Calculated properties

InGaZnO4 quenched into the amorphous state at 270 K ps⁻¹, O atom (bonded to 2 In and 1 Ga; to 3 In and 1 Ga without the defect; 3.46 Å from the defect) at interstitial H (charge +1; as a hydroxyl; nearest metals Zn at 2.6 Å, Zn at 2.6 Å, Zn at 2.7 Å, In at 2.9 Å and Ga at 3.1 Å); r²SCAN (remark: such values missed their lab check; a learned potential made the glass); ¹⁷O NMR quadrupolar coupling parameter C_Q: 3.49 MHz; asymmetry η_Q of the quadrupole coupling tensor: 0.56